DFT results

Task: estimate the one-shot HSE06 on r²SCAN+rVV10 orbitals and geometries result for a slab model of the tetragonal ZrO2 (101) surface (P42/nmc, free-standing, 6 cation layers) (indexed on a 3.6 × 3.6 × 5.2 Å cell, bare, doped with 1 Si for Zr per 45 Å² cell, dopants in the second cation layer) (remark: the same calculation in r2SCAN+rVV10 missed its lab check).
Answer: E_seg (vs. middle of the slab, negative = favorable) -0.244 eV per Si

Q: What does ωB97M-V//ωB97X-D3(BJ) give for gas-phase Ge⁻ loss from Ge(SH)⁻ with SH as the neutral fragment (remark: not checked against measurements)?
A: The fragmentation energy at 0 K is 3.07 eV.

Task: estimate the r²SCAN+rVV10 result for one Ir atom on a substrate-free 1H-MoS2 single layer with an isolated S vacancy in the upper atomic plane of S (at the saddle point for penetration through the sheet).
Answer: sheet deformation energy 5.93 eV

Task: estimate the r²SCAN result for interstitial F in 4H-SiC in P63mc (4H polytype, charge +1, atom: F with 1 C at 1.50 Å and 1 Si at 1.68 Å, part of the defect).
Answer: ground-state Bader charge of F -0.80 e

Task: estimate the r²SCAN molecular dynamics result for one impact of a neutral 4 eV Xe atom on clean Pt(111) (45° off-normal incidence, aimed along a line 0.92 Å from one top-layer Pt atom and 1.05 Å from another, substrate temperature 0 K, depths relative to the highest substrate atom, negative above it) (remark: one trajectory, not a mean).
Answer: increase in potential energy at t = 400.1 fs 0.79 eV

Q: What does ωB97M-V/SMD//B3LYP-D4 give for the reaction of HF with the Si(OH)2O(SiH2O) ring (a cluster representing strained SiO2) in water that breaks the Si–O bond of Si(OH)2-O (explicit solvation by 3 further H2O, 1 mol dm⁻³ etchant, by an associative mechanism) (remark: this method missed its lab check; in ωB97M-V/SMD it lies below a neighboring minimum, so is no barrier from that side)?
A: The G(TS2) − G(separated reactants) for Si–O bond breaking with H transfer at 25 °C is -26.4 kJ/mol.

Task: estimate the ωB97X-D3(BJ) result for gaseous AlCl(OH)⁻ (singlet, anion of: chloro(hydroxo)aluminium).
Answer: harmonic wave number ν̃ of vibration 1 of 6 in order of increasing energy 206 1/cm, harmonic wave number ν̃ of vibration 2 of 6 in order of increasing energy 296 1/cm, harmonic wave number ν̃ of vibration 3 of 6 in order of increasing energy 442 1/cm, harmonic wave number ν̃ of vibration 4 of 6 in order of increasing energy 683 1/cm, harmonic wave number ν̃ of vibration 5 of 6 in order of increasing energy 735 1/cm and harmonic wave number ν̃ of vibration 6 of 6 in order of increasing energy 3877 1/cm

Q: What does r²SCAN+rVV10//rev-vdW-DF2 give for the reaction chain-C6* → 2 CCC* on Si-terminated MnP-type RhSi(011) (axes b < a < c) (chain-C6: a chain of bare carbon atoms) (remark: not checked against measurements)?
A: The ΔEr (each adsorbed species calculated separately) is 1.02 eV.

Task: estimate the ωB97M-V/SMD//B3LYP-D4 result for Si–N hydrolysis (cluster: Si(OH)3-NHSi(CH3)3, model for: SiCN, reagent and solvent: water) (+3 explicit H2O, pure H2O, associative) (remark: this method missed its lab check; ωB97M-V's Si-N barriers are far below those from measured etch rates).
Answer: effective activation Gibbs energy at 25 °C (maximum rise above the lowest preceding minimum, reactants included) 82.2 kJ/mol and log10(k_Eyring/s⁻¹) per bond at 25 °C in pure water -1.6

Q: What does r²SCAN+rVV10 give for wurtzite Al0.75Sc0.25N doped with Hf (6.25% of cation sites), charge-compensated by cation vacancies (2.08% of cation sites) ((0001) thin film under +2% biaxial strain, one quasirandom Al32Sc12Hf3N48 supercell) (remark: not checked against measurements)?
A: The static dielectric constant perpendicular to c at fixed strain is 9.76 and the ε33^S (static) is 16.55.

Task: estimate the r²SCAN result for two H sitting in one O vacancy of amorphous Ga-Zn oxide having Ga:Zn = 5:1 (remark: a learned potential made the glass; not checked against measurements).
Answer: σ(Ea,min) over sites for a single metal-to-metal H hop, q = 0 0.29 eV, std. dev. over sites of the min. single-hop barrier height, 2 H on metals → H on metal + OH, q = 0 0.28 eV and H2 formation barrier standard deviation over sites (lowest single hop from two metal-bound H, defect charge 0) 0.30 eV

Q: What does r²SCAN+rVV10//rev-vdW-DF2 give for the surface step CHCHCHCHC* + O* → CCHCHCHC* + OH* on the (111) face of rhodium (remark: the same calculation in rev-vdW-DF2 missed its lab check; the slab's lower magnetic state isn't used)?
A: The activation energy relative to the separately adsorbed reactants is 1.44 eV.